Simulation summary

Crystal, System, Functional, Remark, Result
2H-aluminum nitride, "oxygen-on-nitrogen substitution next to a lithium-on-aluminum substitution, charge 0, spin 1/2, about Cs symmetry, nucleus: N with 4 Al at 1.88 to 1.89 Å, 2.9 Å from the atom with the most spin", HSE, -, isotropic ¹⁴N hyperfine coupling a 3.19 MHz; axial ¹⁴N hyperfine coupling b (A∥ = a + 2b) 2.47 MHz; quadrupole coupling eQVzz/h of ¹⁴N 0.20 MHz; field-gradient asymmetry η 0.31; net spin on the atom (in its Voronoi cell) 0.042 electrons; net s spin on the atom (in its PAW sphere) 0.002 electrons
alpha-gallium nitride, "gallium vacancy next to a scandium-on-gallium substitution, charge -2, spin 1/2, about C1 symmetry, nucleus: N with 4 Ga at 1.95 to 1.96 Å, 2.97 Å from the atom with the most spin, the lower in isotropic coupling's size of 2 such", r2SCAN on HSE06 geometries, in a test radical the isotropic part was over 25% off the all-electron value, isotropic ¹⁴N hyperfine coupling a 5.24 MHz; axial ¹⁴N hyperfine coupling b (A∥ = a + 2b) 2.30 MHz
cubic boron nitride, "nitrogen antisite on the boron site, charge -1, spin 1/2, about Cs symmetry, nucleus: N with 4 B at 1.54 to 1.57 Å, 2.38 Å from the atom with the most spin, mean of 2 alike", r2SCAN on HSE06 geometries, in a test radical the isotropic part was over 25% off the all-electron value, isotropic ¹⁴N hyperfine coupling a 8.56 MHz; axial ¹⁴N hyperfine coupling b (A∥ = a + 2b) 1.12 MHz